Computed values

We ran PET-OMat-S (machine-learned potential) on Bi2O2Te in I4/mmm and found that its volume per atom is 20.8 Å³/atom.
When alpha-BiFeO3 (at a pressure of 10 GPa) is calculated with PBEsol, the largest on-site spin moment is 3.236 μ_B. In the lab, BiFeO3 (R3c) at ambient pressure shows an ordered moment of 3.8 μB (for Fe, approximate).